Computed values

B2 PdCu was studied in r2SCAN, where its intermediate principal plasma energy normalized to the largest equals 1, its solar absorptance of a flat surface equals 36 %, its visible light transmittance of a film 10 nm thick equals 25 %, its plasmonic quality factor −ε<sub>1</sub>/ε<sub>2</sub> at 633 nm equals 0.39, its reflectance R at λ = 633 nm equals 62 % and its reflectivity difference ΔR between polarisations at λ = 633 nm equals 0 points. triclinic Zr<sub>4</sub>Mo [P-1] was studied in r2SCAN, where its intermediate principal plasma energy normalized to the largest equals 0.93, its solar absorptance of a flat surface equals 36 %, its visible light transmittance of a film 10 nm thick equals 23 %, its plasmonic quality factor −ε<sub>1</sub>/ε<sub>2</sub> at 633 nm equals 0.19, its reflectance R at λ = 633 nm equals 58 % and its reflectivity difference ΔR between polarisations at λ = 633 nm equals 6 points. Within r2SCAN+rVV10, rock-salt TaC [Fm-3m] is found to have an intermediate principal plasma energy normalized to the largest of 1, a solar absorptance of a flat surface of 29 %, a visible light transmittance of a film 10 nm thick of 45 %, a plasmonic quality factor −ε<sub>1</sub>/ε<sub>2</sub> at 633 nm of 1.05, a reflectance R at λ = 633 nm of 68 % and a reflectivity difference ΔR between polarisations at λ = 633 nm of 0 points. Within r2SCAN+rVV10, monoclinic Bi<sub>3</sub>Te<sub>2</sub>S<sub>2</sub> [C2/m] is found to have an intermediate principal plasma energy normalized to the largest of 0.95, a solar absorptance of a flat surface of 54 %, a visible light transmittance of a film 200 nm thick of 0.00 %, a plasmonic quality factor −ε<sub>1</sub>/ε<sub>2</sub> at 555 nm of 0.00, a reflectance R at λ = 555 nm of 48 % and a reflectivity difference ΔR between polarisations at λ = 555 nm of 15 points. Within r2SCAN, hexagonal Ca<sub>3</sub>InO<sub>2</sub> [P6<sub>3</sub>/mmc] is found to have an intermediate principal plasma energy normalized to the largest of 1, a solar absorptance of a flat surface of 51 %, a visible light transmittance of a film 10 nm thick of 66 %, a plasmonic quality factor −ε<sub>1</sub>/ε<sub>2</sub> at 633 nm of 0.06, a reflectance R at λ = 633 nm of 49 % and a reflectivity difference ΔR between polarisations at λ = 633 nm of 29 points. Within r2SCAN, hexagonal Sc<sub>4</sub>O<sub>2</sub>S<sub>3</sub> [P6<sub>3</sub>/mmc] is found to have an intermediate principal plasma energy normalized to the largest of 1, a solar absorptance of a flat surface of 64 %, a plasmonic quality factor −ε<sub>1</sub>/ε<sub>2</sub> at 1064 nm of 0.44, a reflectance R at λ = 1064 nm of 60 % and a reflectivity difference ΔR between polarisations at λ = 1064 nm of 31 points. Na2PdSn [F-43m] was studied in r2SCAN+rVV10, where its intermediate principal plasma energy normalized to the largest equals 1, its solar absorptance of a flat surface equals 31 %, its visible light transmittance of a film 10 nm thick equals 74 %, its plasmonic quality factor −ε<sub>1</sub>/ε<sub>2</sub> at 633 nm equals 2.61, its reflectance R at λ = 633 nm equals 78 % and its reflectivity difference ΔR between polarisations at λ = 633 nm equals 0 points. tetragonal CuAl<sub>4</sub> [P4/nmm] was studied in r2SCAN, where its intermediate principal plasma energy normalized to the largest equals 1, its solar absorptance of a flat surface equals 15 %, its visible light transmittance of a film 10 nm thick equals 11 %, its plasmonic quality factor −ε<sub>1</sub>/ε<sub>2</sub> at 350 nm equals 2.12, its reflectance R at λ = 350 nm equals 82 % and its reflectivity difference ΔR between polarisations at λ = 350 nm equals 2 points. Within r2SCAN+rVV10, Hg7Se2 [P-4m2] is found to have an intermediate principal plasma energy normalized to the largest of 1, a solar absorptance of a flat surface of 44 %, a visible light transmittance of a film 10 nm thick of 29 %, a plasmonic quality factor −ε<sub>1</sub>/ε<sub>2</sub> at 633 nm of 0.06, a reflectance R at λ = 633 nm of 54 % and a reflectivity difference ΔR between polarisations at λ = 633 nm of 10 points. rhombohedral Li<sub>2</sub>MgGa [R-3m] was studied in r2SCAN, where its intermediate principal plasma energy normalized to the largest equals 0.99, its solar absorptance of a flat surface equals 38 %, its visible light transmittance of a film 10 nm thick equals 26 %, its plasmonic quality factor −ε<sub>1</sub>/ε<sub>2</sub> at 633 nm equals 0.09, its reflectance R at λ = 633 nm equals 46 % and its reflectivity difference ΔR between polarisations at λ = 633 nm equals 31 points. Within r2SCAN, O3-NaTiO<sub>2</sub> [R-3m] is found to have an intermediate principal plasma energy normalized to the largest of 1, a solar absorptance of a flat surface of 67 %, a visible light transmittance of a film 10 nm thick of 98 %, a plasmonic quality factor −ε<sub>1</sub>/ε<sub>2</sub> at 633 nm of 0.00, a reflectance R at λ = 633 nm of 28 % and a reflectivity difference ΔR between polarisations at λ = 633 nm of 28 points. YSi2 [P6/mmm] was studied in r2SCAN, where its intermediate principal plasma energy normalized to the largest equals 1, its solar absorptance of a flat surface equals 30 %, its visible light transmittance of a film 10 nm thick equals 21 %, its plasmonic quality factor −ε<sub>1</sub>/ε<sub>2</sub> at 633 nm equals 0.85, its reflectance R at λ = 633 nm equals 71 % and its reflectivity difference ΔR between polarisations at λ = 633 nm equals 26 points.